Computed values

Task: estimate the r²SCAN+D3(BJ) result for C12H9NOS2 (space group P21/c) (at 2 GPa) (remark: without LO-TO splitting).
Answer: maximum zone-center phonon frequency (no LO-TO splitting) 3305 1/cm

Q: What does LDA give for Cs2MnBr4 (space group I4/mmm) (on the lattice of Cs2MnCl4)?
A: The calculated band gap is 0.00 eV.

Task: estimate the r2SCAN result for Sn4Se3Te (space group Cmmm).
Answer: lattice constant a 8.636 Å, unit-cell parameter b 12.21 Å, unit-cell parameter c 4.318 Å, crystal density 6.121 g cm⁻³, nearest-neighbor distance averaged over all atoms 3.021 Å and minimum distance from Se to its nearest neighbors 2.987 Å

Q: What does HSE12s give for Cu4SiGeTe6 (space group Cm)?
A: The near-Fermi-level density of states (DOS, window half-width ≈ 0.4 eV) is 0.081 states/eV per atom.

Q: What does r²SCAN+D3(BJ) give for ordered GaTe0.5Se0.5 (space group P63mc) ((0001) biaxial strain, ε = -0.8%)?
A: The minimum optical phonon frequency ω_min at the Γ point (imaginary modes negative) is 17.13 1/cm.

Q: What does HISS give for SrMnZnAs (strontium manganese zinc arsenide) (space group P4/nmm) (in the unit cell of SrMnZnP) (remark: doubtful: a control may not isolate what it is meant to, or may not be quite as described)?
A: The near-Fermi-level density of states (DOS, window half-width ≈ 0.2 eV) is 0.353 states/eV per atom, the spin polarization P close to the Fermi level is -30.28 % and the maximum atom-resolved spin moment is 4.395 μB.

Q: What does AM05 give for ZrV3Co4Ge4 (space group Pm) (on the lattice of V3WCo4Ge4)?
A: The calculated band gap is 0.00 eV.

Q: What does rev-vdW-DF2 give for HfWS4 (hafnium tungsten sulfide) (space group C2/m)?
A: The atomic volume is 19.5 A^3/atom.

Q: What does LC-ωPBE give for the Hf-Ru-Ni-Bi compound Hf2RuNiBi2 (space group I-42d)?
A: The calculated band gap is 4.32 eV.

Task: estimate the RPA@r²SCAN result for the V-Mn compound V4Mn3 (space group R-3m).
Answer: ΔEf -0.25 eV/atom

Q: What does r2SCAN give for TlLiZnS2 (thallium lithium zinc sulfide) (space group I-4m2)?
A: The minimum optical phonon frequency ω_min at the Γ point (imaginary modes negative) is 14.24 1/cm.

Q: What does CAM-B3LYP give for TeAsBr (space group P3m1)?
A: The calculated band gap is 3.66 eV.

Q: What does PBEsol give for PtPd3Ni4 (space group I4/mmm)?
A: The lattice constant a is 3.771 Å, the unit-cell parameter c is 14.24 Å, the crystal density is 12.29 g cm⁻³, the nearest-neighbor distance averaged over all atoms is 2.591 Å, the minimum distance from Pd to its nearest neighbors is 2.590 Å and the maximum first-shell bond length around palladium is 2.666 Å.

Q: What does PBEsol give for CaLaGaGe (calcium lanthanum gallium germanide) (space group Amm2) (in the unit cell of CaLaGaSi)?
A: The polycrystalline transverse sound velocity is 2.577 km s⁻¹ and the ΘD (elastic) is 291.3 K.

Task: estimate the WC result for MgY2SiN4 (space group I-42m).
Answer: direction-averaged hole mass mh (harmonic mean) 1.500 m0

Q: What does LAK give for MgRh5P (magnesium rhodium phosphide) (space group P4/mmm)?
A: The near-Fermi-level density of states (DOS, window half-width ≈ 0.2 eV) is 0.664 states/eV per atom.

Task: estimate the r2SCAN result for Cu2Fe2TeO6 (space group C2/m).
Answer: atomic volume 11.7 A^3/atom

Q: What does PBEsol give for the Hf-V-Os compound Hf2V3Os (space group R-3m)?
A: The optical reflectivity at a wavelength of 589 nm is 63.20 % and the n(193 nm) is 1.219.

Q: What does BEEF-vdW give for Cs2ZnSi (cesium zinc silicide) (space group Cmcm)?
A: The calculated band gap is 0.68 eV.

Q: What does r2SCAN give for the Sc-Co-Ga compound ScCo2Ga4 (space group R-3m) (in the unit cell of ScIr2Ga4)?
A: The B0 is 79 GPa.

Q: What does PBEsol+DMFT give for CrMn2Al5 (space group I4/mmm)?
A: The maximum long-time d-shell magnetic moment in the paramagnetic phase is 2.138 μB and the maximum equal-time d-shell moment is 2.725 μB.

Q: What does MACE-MPA-0 (machine-learned potential) give for CdPb4Se3Te2 (space group Cm)?
A: The ΔEf is -0.48 eV/atom.

Task: estimate the MACE-MPA-0 (machine-learned potential) result for Ti4N2O5 (space group I4cm).
Answer: shear modulus (VRH average) 93.46 GPa, isotropic Young's modulus in the Voigt–Reuss–Hill (VRH) scheme 241.8 GPa, elastic modulus C11 380.2 GPa, elastic modulus C12 119.7 GPa, elastic modulus C13 89.12 GPa and elastic modulus C33 402.5 GPa

Task: estimate the LDA result for C6H4N2O4 (space group P21/c).
Answer: calculated band gap 2.48 eV